Computed values

cubic RbPbBr3 (in the CsPbBr3 lattice) was studied in DFT-PBEsol, where its average nearest-neighbor distance ⟨d_NN⟩ equals 3.185 Å and its ⟨d⟩ from the Rb site to its 12 NNs equals 4.160 Å.